Calculated properties

| formula | space group | functional | result |
|---|---|---|---|
| Rh$_2$ZnNiBi$_8$ | I4/mmm, No. 139 | DFT (LDA) | N(E) within ~0.4 eV of E$_F$ 0.387 states/eV per atom |
| WAu$_5$ | Cmmm, No. 65 | vdW-DF-cx | N(E) within ~0.2 eV of E$_F$ 0.828 states/eV per atom |